Relaxed structures from a DFT study of a recoiling O atom in InGaZnO4; layered, Ga/Zn-ordered structure, axes b < a < c, bonded to 1 Ga and 3 In, 182-atom cell at 0 K, 56° from pointing at a bonded neighbour, on a line that passes 1.7 Å from the O atom 4.5 Å ahead

They can include metastable forms, forms that only their symmetry keeps from distorting, and reference structures, such as a clean host or a free molecule. Many lattices were held, and may come from another functional. Learned potentials proposed many of the starting structures, and made any amorphous part.

A supercell after a recoil (26 Ga, 26 In, 104 O and 26 Zn atoms), relaxed in r2SCAN:
182
Lattice="-9.5233 -3.3002 -8.601 7.7656 -6.6004 -8.5974 3.7603 -9.9006 8.5998" pbc="T T T"
Zn -0.81 -9.92 -15.857
O -3.695 -8.237 -13.968
O -0.879 -9.908 -13.868
In 0.089 -11.543 -12.868
In -2.777 -9.901 -12.867
In 0.138 -8.263 -12.923
O 1.022 -13.16 -11.814
O 1.072 -9.905 -11.845
O -1.794 -8.237 -11.8
O -4.575 -6.558 -11.817
O -1.805 -11.496 -11.669
O 3.958 -8.255 -11.679
Zn 1.084 -9.937 -9.915
Ga -1.852 -8.253 -9.936
Zn 1.095 -6.582 -9.926
Zn 1.038 -16.52 -9.841
Zn 1.036 -13.163 -9.836
Zn -4.642 -6.571 -9.836
Ga -1.805 -11.51 -9.72
Ga 3.964 -11.539 -9.722
Ga 3.933 -8.236 -9.736
Ga -7.559 -4.931 -9.745
O 2.982 -13.156 -9.47
O 3.009 -9.881 -9.532
O -2.704 -9.846 -9.511
O 0.004 -8.253 -9.52
O -2.67 -6.644 -9.499
O 3.009 -6.597 -9.535
O 0.062 -14.835 -9.444
O 0.051 -11.493 -9.377
O -5.638 -8.2 -9.38
O 5.779 -8.248 -9.434
O -5.697 -4.951 -9.45
O 4.204 -14.835 -7.727
O -1.785 -14.814 -7.605
O 3.935 -11.475 -7.575
Ga 0.048 -8.24 -7.608
O -7.534 -4.966 -7.572
O 0.988 -16.483 -7.473
O 0.995 -13.176 -7.462
O -1.791 -11.507 -7.541
O 6.711 -9.849 -7.488
O 3.932 -8.22 -7.549
O 6.732 -6.594 -7.483
O -1.752 -5.005 -7.508
O -4.737 -9.9 -7.448
O -4.751 -6.603 -7.426
Zn 3.034 -16.467 -7.289
Ga 0.075 -14.829 -7.315
Zn 3.035 -13.227 -7.259
O 0.936 -9.823 -7.321
Ga -5.717 -8.263 -7.3
O -1.729 -8.245 -7.314
Ga 5.793 -8.219 -7.273
O 0.964 -6.672 -7.343
Ga -5.681 -4.968 -7.299
Zn -2.781 -13.171 -7.165
Ga 0.067 -11.533 -7.233
Ga 5.752 -11.428 -7.172
Ga 0.085 -4.991 -7.165
Zn -2.784 -9.863 -7.079
Zn 2.917 -9.862 -7.144
Zn -2.79 -6.622 -7.084
Zn 2.936 -6.581 -7.086
O 0.062 -14.833 -5.365
O -5.815 -8.247 -5.391
O -5.727 -4.925 -5.352
O 2.945 -16.48 -5.308
O 5.866 -14.889 -5.333
O 2.961 -13.224 -5.269
O 0.099 -11.551 -5.297
O 5.774 -8.235 -5.32
O -2.827 -13.15 -5.188
O 5.767 -11.424 -5.227
O 2.892 -9.909 -5.161
O 8.614 -9.902 -5.226
O 0.125 -4.968 -5.239
O -2.839 -3.326 -5.201
O -2.867 -9.838 -5.086
O -2.878 -6.648 -5.089
O 2.852 -6.564 -5.094
In 1.038 -16.475 -4.316
In 6.786 -16.534 -4.257
In 3.928 -14.862 -4.254
In 1.048 -13.249 -4.253
In 6.768 -13.188 -4.275
In -4.848 -9.916 -4.262
In -4.854 -6.573 -4.271
In 1.037 -3.235 -4.253
In -1.85 -14.813 -4.189
In 3.92 -11.569 -4.168
In 9.609 -11.552 -4.204
In -1.853 -11.516 -4.161
In -1.854 -4.966 -4.193
In 3.945 -4.881 -4.242
In -4.743 -3.319 -4.184
In 6.75 -9.86 -4.119
In 3.867 -8.233 -4.147
In 1.116 -10.05 -4.004
In -2.139 -8.25 -3.769
In 1.153 -6.428 -3.746
O 4.861 -16.542 -3.266
O -0.793 -9.862 -3.264
O -0.845 -6.621 -3.253
O -0.842 -13.184 -3.196
O 4.897 -13.244 -3.201
O -6.725 -9.931 -3.212
O 4.881 -6.554 -3.189
O -0.873 -3.299 -3.194
O 2.009 -14.897 -3.099
O 7.704 -14.87 -3.095
O 2.052 -11.711 -3.056
O 7.7 -11.551 -3.066
O -3.81 -11.519 -3.062
O 4.834 -9.865 -3.135
O 1.921 -8.317 -3.09
O -4.249 -8.236 -3.105
O -3.825 -4.956 -3.06
O 2.129 -4.67 -3.055
O -2.19 -8.29 -1.595
O 1.217 -6.462 -1.366
Ga 7.708 -14.862 -1.17
Zn 4.862 -13.252 -1.206
Zn -0.902 -13.172 -1.21
Zn 4.803 -9.864 -1.161
Ga -3.949 -8.242 -1.162
Zn -0.935 -6.676 -1.171
Zn 4.81 -6.601 -1.2
Zn -0.964 -3.324 -1.201
Ga 2.006 -14.902 -1.142
Ga 2.038 -11.652 -1.095
Ga -3.773 -11.537 -1.134
Ga 7.72 -11.525 -1.126
Zn -0.885 -9.762 -1.114
Ga 2.031 -4.833 -1.097
O 1.149 -10.043 -1.03
Ga 1.803 -8.248 -0.972
O 1.086 -13.283 -0.904
O -4.719 -13.19 -0.932
O 6.826 -13.203 -0.907
O -1.913 -11.506 -0.883
O -4.78 -9.929 -0.87
O 6.818 -9.857 -0.948
O 1.017 -3.244 -0.904
O 3.848 -14.907 -0.797
O 9.552 -14.861 -0.821
O 3.889 -11.6 -0.805
O 3.757 -8.221 -0.829
O -1.944 -5.009 -0.846
O -0.219 -8.088 -0.03
O 7.718 -14.874 1.048
O -3.77 -11.584 1.012
O 2.006 -11.585 1.036
O 1.924 -5.005 0.951
O -0.985 -13.239 1.085
O 4.78 -9.908 1.103
O 2.036 -8.254 1.071
O 4.75 -13.247 1.175
O -1.041 -10.04 1.232
Ga 9.586 -14.834 1.287
Ga -1.931 -11.628 1.327
Ga 3.863 -11.567 1.327
Ga 3.866 -8.254 1.31
Ga -1.692 -8.22 1.325
Zn 0.992 -13.238 1.411
Zn 6.741 -13.184 1.373
Zn 0.939 -9.916 1.352
Zn 0.841 -6.65 1.379
Zn 0.934 -3.309 1.388
O -1.129 -6.397 1.47
O -1.938 -11.629 3.276
O 3.841 -11.519 3.266
O 3.827 -8.277 3.263
O 6.726 -13.126 3.351
O 0.931 -9.932 3.366
O 0.909 -6.614 3.379
In 1.9 -11.564 4.395
In 4.785 -9.873 4.422
In 1.865 -8.275 4.367
O 2.866 -9.906 5.402
O 5.743 -11.507 5.519
Zn 2.824 -9.91 7.378

A supercell after a recoil (26 Ga, 26 In, 104 O and 26 Zn atoms), relaxed in r2SCAN:
182
Lattice="-9.5233 -3.3002 -8.601 7.7656 -6.6004 -8.5974 3.7603 -9.9006 8.5998" pbc="T T T"
Zn -0.807 -9.927 -15.87
O -3.69 -8.233 -13.988
O -0.878 -9.907 -13.878
In 0.09 -11.547 -12.885
In -2.774 -9.891 -12.869
In 0.138 -8.264 -12.93
O 1.079 -9.91 -11.866
O 1.023 -13.161 -11.828
O -1.796 -8.233 -11.798
O -4.584 -6.557 -11.836
O -1.801 -11.491 -11.673
O 3.961 -8.262 -11.688
Zn 1.035 -16.524 -9.851
Zn 1.03 -13.167 -9.851
Zn 1.095 -9.953 -9.94
Ga -1.853 -8.252 -9.926
Zn -4.652 -6.571 -9.855
Zn 1.086 -6.585 -9.931
Ga -7.563 -4.936 -9.77
Ga 3.967 -11.551 -9.725
Ga -1.804 -11.514 -9.724
Ga 3.936 -8.245 -9.743
O 0.048 -14.839 -9.473
O 2.979 -13.162 -9.488
O -2.71 -9.851 -9.528
O 3.013 -9.889 -9.548
O 0.015 -8.267 -9.544
O -2.679 -6.633 -9.516
O 3.007 -6.605 -9.543
O -5.705 -4.955 -9.462
O 0.054 -11.493 -9.383
O 5.781 -8.253 -9.449
O -5.651 -8.198 -9.393
O 4.185 -14.835 -7.742
O -1.788 -14.831 -7.621
O -1.796 -11.513 -7.56
O 3.924 -11.48 -7.591
Ga 0.055 -8.248 -7.638
O 3.937 -8.233 -7.566
O -7.541 -4.98 -7.582
O 0.989 -16.487 -7.504
O 0.989 -13.182 -7.479
O -4.747 -9.896 -7.455
O 6.712 -9.85 -7.506
O 6.737 -6.596 -7.507
O -1.763 -4.996 -7.522
O -1.734 -8.252 -7.39
O 0.957 -6.672 -7.367
O -4.757 -6.606 -7.441
Zn 3.032 -16.474 -7.296
Ga 0.07 -14.837 -7.34
Zn 3.023 -13.227 -7.261
O 0.933 -9.826 -7.319
Ga -5.732 -8.259 -7.315
Ga 5.798 -8.218 -7.282
Ga -5.687 -4.972 -7.313
Zn -2.778 -13.19 -7.201
Ga 0.064 -11.538 -7.242
Ga 5.743 -11.424 -7.176
Ga 0.077 -4.986 -7.198
Zn -2.793 -9.866 -7.095
Zn 2.914 -9.866 -7.146
Zn -2.79 -6.629 -7.126
Zn 2.937 -6.589 -7.135
O 0.064 -14.837 -5.386
O -5.82 -8.244 -5.405
O -5.723 -4.928 -5.364
O 2.937 -16.483 -5.316
O 5.835 -14.957 -5.347
O 2.955 -13.217 -5.271
O 0.094 -11.555 -5.31
O 5.782 -8.22 -5.333
O 0.123 -4.969 -5.268
O -2.83 -13.15 -5.214
O 5.719 -11.34 -5.231
O 2.884 -9.906 -5.168
O 8.609 -9.903 -5.23
O -2.839 -3.322 -5.226
O -2.867 -9.84 -5.106
O -2.877 -6.658 -5.121
O 2.857 -6.565 -5.134
In 6.747 -13.173 -4.428
In 1.034 -16.476 -4.32
In 3.921 -14.866 -4.26
In 1.043 -13.247 -4.265
In -4.854 -9.916 -4.282
In -4.852 -6.576 -4.287
In 3.944 -4.881 -4.27
In 1.032 -3.239 -4.262
In 6.787 -16.539 -4.246
In -1.851 -14.815 -4.224
In 3.909 -11.558 -4.152
In 9.604 -11.559 -4.214
In -1.856 -11.521 -4.173
In 3.878 -8.228 -4.179
In -1.855 -4.971 -4.237
In -4.738 -3.324 -4.201
In 6.748 -9.849 -4.11
In 1.11 -10.045 -4.021
In -2.145 -8.258 -3.789
In 1.157 -6.43 -3.8
O 4.851 -16.55 -3.265
O -0.794 -9.862 -3.28
O -0.84 -6.628 -3.291
O -0.847 -13.192 -3.214
O 4.916 -13.243 -3.246
O -6.721 -9.933 -3.22
O 4.875 -6.543 -3.207
O -0.882 -3.314 -3.206
O 2.001 -14.888 -3.106
O 7.691 -14.864 -3.123
O 2.035 -11.697 -3.051
O 7.685 -11.572 -3.109
O -3.817 -11.52 -3.086
O 4.825 -9.843 -3.133
O 1.935 -8.307 -3.117
O -4.247 -8.237 -3.121
O -3.806 -4.962 -3.069
O 2.122 -4.684 -3.076
O -2.185 -8.305 -1.616
O 1.217 -6.478 -1.387
Zn 4.855 -13.263 -1.252
Zn -0.93 -6.676 -1.251
Ga 1.993 -14.887 -1.154
Ga 7.7 -14.867 -1.202
Zn -0.911 -13.178 -1.224
Ga 7.708 -11.552 -1.177
Ga -3.774 -11.538 -1.154
Zn 4.814 -9.873 -1.171
Ga -3.948 -8.246 -1.175
Zn 4.813 -6.59 -1.213
Zn -0.972 -3.331 -1.207
Ga 2.026 -11.621 -1.088
Zn -0.886 -9.757 -1.111
Ga 2.018 -4.837 -1.116
O 1.136 -9.99 -1.039
O 6.828 -9.874 -0.97
Ga 1.879 -8.23 -1.032
O 1.077 -13.263 -0.908
O -4.717 -13.194 -0.946
O 6.812 -13.216 -0.919
O -1.918 -11.514 -0.921
O -4.779 -9.933 -0.887
O 3.796 -8.217 -0.855
O 1.011 -3.248 -0.933
O 3.838 -14.905 -0.813
O 9.545 -14.868 -0.848
O 3.885 -11.604 -0.83
O -1.935 -5.035 -0.808
O -0.292 -7.98 0.039
O 1.905 -5.014 0.93
O 7.723 -14.881 1.033
O -3.768 -11.587 1.001
O 2.006 -11.562 1.01
O 2.044 -8.254 1.009
O -0.995 -13.242 1.071
O 4.777 -9.909 1.088
O 4.744 -13.246 1.154
O -1.034 -10.047 1.159
Ga 9.589 -14.838 1.265
Zn 6.736 -13.201 1.347
Ga -1.93 -11.628 1.32
Ga 3.863 -11.569 1.315
Zn 0.941 -9.883 1.336
Ga 3.865 -8.253 1.306
Ga -1.723 -8.22 1.321
Zn 0.806 -6.669 1.332
Zn 0.982 -13.216 1.381
Zn 0.923 -3.324 1.389
O -1.172 -6.397 1.691
O 3.818 -8.28 3.248
O 6.716 -13.132 3.33
O -1.933 -11.625 3.263
O 3.835 -11.525 3.251
O 0.926 -9.933 3.348
O 0.945 -6.627 3.349
In 1.898 -11.567 4.382
In 4.783 -9.874 4.4
In 1.855 -8.277 4.37
O 2.866 -9.913 5.385
O 5.742 -11.508 5.495
Zn 2.826 -9.915 7.36
